LuNi$_2$Al$_3$ (P6/mmm) by DFT (r2SCAN) → interband ε$_2$ at 0.5 eV 88, interband ε$_2$ at 0.75 eV 56, interband ε$_2$ at 1 eV 36, interband ε$_2$ at 1.25 eV 22, interband ε$_2$ at 1.5 eV 13, interband ε$_2$ at 2 eV 11
Mg$_3$RhPt$_2$ (P-3m1) by DFT (r2SCAN) → DOS at the Fermi level (SOC included) 0.19 per eV per atom, atomisation energy per atom including spin-orbit effects 4.22 eV atom⁻¹
RbUV2O8 (P-3m1) by r2SCAN+U → heat of formation -2.73 eV atom⁻¹
BaHfSi₂O₇ (C2, #5) by DFT (r2SCAN) → bandgap (r2SCAN, SOC not included) 5.48 eV
C$_{26}$H$_{31}$N$_3$O$_6$ (P1) by hybrid DFT (HSE06) → calculated band gap E$_g$ 3.92 eV
ytterbium(II) bromide (YbBr$_2$) (Pbcn) by r2SCAN+rVV10 → G-modulus 11.2 GPa, Young's modulus E 29.8 GPa, Poisson ratio 0.33, mass density 5.81 g/cm³, K 29.8 GPa, universal anisotropy 0.44
MgAuGa$_3$ (P2$_1$/m) by DFT (r2SCAN) → heat of formation -0.21 eV atom⁻¹
SrIn$_5$Ga (P4/mmm) by DFT (r2SCAN) → hyperbolic bandwidth 0.00 eV, mean ε2 over 800–2500 nm (interband only, no Drude term) 53
PbMgCo$_2$F$_8$ (P2/m) by r2SCAN+U shifted to the HSE06 gap → long-wavelength index of refraction 1.59, electronic contribution to the dielectric constant 2.52, 589 nm refractive index 1.60, Δn (long-wavelength limit) 0.029, optical anisotropy Δn (589 nm) 0.030, constringence 49
C$_5$H$_8$N$_2$O$_5$ (P-1) by r2SCAN+rVV10 → splitting of the top two valence bands 0.17 eV
Mg$_3$Ga$_2$Cr$_{12}$Se$_{24}$ (I-4m2) by DFT (r2SCAN) → occupied Se 4p band center relative to the valence band maximum -2.86 eV
Ba2RuZnN (P4/mmm), 99Ru Mössbauer spectrum by r2SCAN+rVV10 → Ru isomer shift relative to Ru metal 0.02 mm/s, quadrupolar coupling constant at the Ru nucleus -1.71 mm/s, electric field gradient V$_{zz}$ at Ru -22.1 ×10²¹ V/m², asymmetry parameter η of the Ru EFG tensor 0.00
Cu$_2$InSe$_2$S (Cc) by DFT (r2SCAN) → bulk elastic modulus 70 GPa
Hg$_3$PI$_3$ (Pm) by r2SCAN+rVV10 → ΔE$_{hull}$ 47 meV atom⁻¹, cohesive energy per atom 1.67 eV atom⁻¹, mass density 7.09 g/cm³, E$_{form}$ (SOC) -0.224 eV atom⁻¹
ordered TaW$_{1.5}$Mo$_{0.5}$ (Cmmm) by DFT (r2SCAN) → average net Bader charge per Ta atom 0.71 e, average net Bader charge per W atom -0.49 e, average net Bader charge per Mo atom 0.07 e
Fe2Ni5 (C2/c) by DFT (r2SCAN) (remark: metallic, and in good metals electrons carry most of the heat) → K/μ 2.53, speed of longitudinal sound waves 5.88 km s⁻¹, transverse speed of sound 3.00 km s⁻¹, average speed of sound 3.36 km s⁻¹, θ$_{Debye}$ 450 K, minimum lattice thermal conductivity 1.3 W/m·K
NiBr$_3$ (R-3) by r2SCAN+U+rVV10 → D(E$_F$) 0.93 per eV per atom
Na$_5$InO$_4$ (Pbca) by r2SCAN shifted to the HSE06 gap → direct absorption onset at α = 1 μm⁻¹ 3.26 eV, calculated absorption onset relative to the band gap 0.01 eV, direct absorption onset at α = 10 μm⁻¹ 3.70 eV, absorption coefficient at 589 nm from direct transitions 0.00 per μm, η$_{max}$ of an ideal 0.5 μm thick solar cell (direct transitions only) 2.5 %
Ca$_3$Zr$_2$O$_7$ (Cmcm) by r2SCAN shifted to the HSE06 gap → index of refraction along a at a wavelength of 589 nm 2.00, refractive index along the b axis at 589 nm 1.98, refractive index n$_c$ at 589 nm 1.95
K$_5$BiO$_5$ (C2) by DFT (r2SCAN) → average net Bader charge per K atom 0.82 e, average net Bader charge per Bi atom 2.34 e, average net Bader charge per O atom -1.28 e
Cu2ZnGa (Pmmn) by DFT (r2SCAN) → stiffness coefficient c$_{11}$ 230 GPa, stiffness coefficient c$_{12}$ 92.3 GPa, stiffness coefficient c$_{13}$ 91.7 GPa, stiffness coefficient c$_{22}$ 190 GPa, stiffness coefficient c$_{23}$ 101 GPa, stiffness coefficient c$_{33}$ 179 GPa
TbRhIn5 (P4/mmm) by DFT (r2SCAN) → hyperbolic bandwidth 0.00 eV, mean ε2 over 800–2500 nm (interband only, no Drude term) 28
K4Y3ScTe8 (R-3m) by r2SCAN+rVV10 → cell volume per atom 34.2 Å^3/atom
Y$_5$AgS$_4$ (C2/m) by DFT (r2SCAN) → heat of formation -1.84 eV atom⁻¹
Ir$_2$Cu$_3$Zn$_3$ (Pmmm) by DFT (r2SCAN) → unscreened intraband plasma energy 5.80 eV, minimum unscreened plasma energy over polarizations 4.21 eV, lowest plasmon energy 14.68 eV, localised surface plasmon Q factor (−ε$_1$/ε$_2$) for 633 nm light 0.03, total solar absorptance of an opaque surface 39 %, visible light transmittance of a 10 nm film 27 %
HfAgIn$_2$ (P4/mmm) by DFT (r2SCAN) → bulk elastic modulus 100 GPa
ordered La$_3$Mg$_{1.5}$Zn$_{0.5}$ (P2$_1$/m) by DFT (r2SCAN) → heat of formation -0.12 eV atom⁻¹
ordered Hf$_{0.5}$Zr$_{0.5}$Co (Fm-3m) by DFT (r2SCAN) → cell volume per atom 16.2 Å^3/atom
La$_3$Cu$_4$Ga$_2$ (C2/m) by DFT (r2SCAN) → cell volume per atom 20.9 Å^3/atom
ZrTiMoRh (P4mm) by DFT (r2SCAN) → absolute value of the nuclear quadrupole coupling constant of titanium 1.19 MHz, maximum titanium nuclear quadrupole resonance (NQR) frequency 0.256 MHz, electric field gradient V$_{zz}$ at Mo 8.89 ×10²¹ V/m², asymmetry parameter η of the Mo EFG tensor 0.00, absolute value of the nuclear quadrupole coupling constant of molybdenum 4.73 MHz, maximum molybdenum nuclear quadrupole resonance (NQR) frequency 1.42 MHz
barium hydroxybromide (Ba(OH)Br) (P6$_3$mc) by DFT (r2SCAN) → splitting of the top two valence bands 0.00 eV
Y$_6$Rh$_2$C (P2$_1$/c) by DFT (r2SCAN) → stiffness coefficient c$_{44}$ 32.0 GPa, stiffness coefficient c$_{55}$ 21.5 GPa, stiffness coefficient c$_{66}$ 33.8 GPa, stiffness coefficient c$_{15}$ -1.1 GPa, stiffness coefficient c$_{25}$ -0.1 GPa, stiffness coefficient c$_{35}$ -4.3 GPa